DFT results

Ca2P3Pt7V in No. 119 / HSE06 hybrid DFT / calculated E_gap 0.00 eV
MnN2S2 in No. 2 / r2SCAN+rVV10 / formation energy from the elements -0.48 eV per atom
NiSrZn3 in No. 221 / r2SCAN meta-GGA / strontium electric field gradient (Vzz) 0.00 ×10²¹ V/m² / nickel electric field gradient (Vzz) 0.00 ×10²¹ V/m² / zinc electric field gradient (Vzz) -11.5 ×10²¹ V/m² / EFG asymmetry parameter η at the Zn site 0.00 / magnitude of e²qQ/h at the Zn site 33.9 MHz / frequency of the uppermost Zn NQR line 10.2 MHz
BeBr4CsK in No. 11 / r2SCAN+SOC / valence-band spin splitting 0.00 meV / α (VB spin splitting) 0.00 eV Å / conduction band spin-splitting energy 0.00 meV / SOC-induced spin-splitting parameter α (conduction band) 0.00 eV Å
Ac2Al4Au3Sn in No. 115 / r2SCAN meta-GGA / interband contribution to ε2 at 0.5 eV 64 / interband contribution to ε2 at 0.75 eV 34 / interband contribution to ε2 at 1 eV 26 / interband contribution to ε2 at 1.25 eV 18 / interband contribution to ε2 at 1.5 eV 17 / interband contribution to ε2 at 2 eV 18
CdCl8Ga2 in No. 12 / r2SCAN+rVV10 / energy separation ΔE to the next valence band 0.01 eV
LaPd2Sc in No. 166 / r2SCAN meta-GGA / small-sphere absorption in water over the 400–700 nm range 20 μm²/μm³ / small-sphere absorption in water over the 700–1350 nm range 5.6 μm²/μm³
Ag2CuF8Pb in No. 2 / r2SCAN meta-GGA / electron effective mass at 17° from [1−10] 1.3 m₀ / electron effective mass at 14° from [11−1] 2.2 m₀ / electron effective mass at 3° from [101] 49 m₀
orthorhombic Cu3Ge / r2SCAN meta-GGA / modulus of elasticity in shear 52.1 GPa / E 140 GPa / Poisson's ratio σ 0.34 / D_calc 8.84 g/cm3 / modulus of hydrostatic compression 144 GPa / universal anisotropy index A^U 0.03
La2InSb4 in P-4m2 / r2SCAN+rVV10 / small-sphere absorption in water over the 400–700 nm range 11 μm²/μm³ / small-sphere absorption in water over the 700–1350 nm range 7.5 μm²/μm³
F6NiPt in No. 163 / HSE06 hybrid DFT / max abs(m) in Ni atomic spheres 1.76 Bohr magnetons
Ag2HgS4Si in No. 121 / r2SCAN shifted to the HSE06 gap / refractive index n (λ → ∞) 2.52 / ion-clamped dielectric constant 6.36 / n(589 nm) 2.78 / double refraction at long wavelengths 0.050 / birefringence value (Δn) at λ = 589 nm 0.036 / energy at which direct absorption first reaches 1 per micrometre 1.74 eV
As2Pd4SbSr in No. 123 / r2SCAN meta-GGA / 4s-projected electron count per As site in the occupied bands 1.7 / occupied As 4s band centre relative to EF -11.64 eV / 4p-projected electron count per As site in the occupied bands 3.8 / occupied As 4p band centre relative to EF -3.85 eV
Cu2GaTi3 in No. 123 / r2SCAN meta-GGA / log-log slope of magnetic moment versus volume 1.03 / modulus of hydrostatic compression 129 GPa
K3Np2O9Sr in No. 156 / r2SCAN+U / energy above the convex hull 70 meV per atom / D_calc 5.53 g/cm3
BMoW in No. 69 / r2SCAN meta-GGA / calculated electronic band gap Eg with SOC included 0.00 eV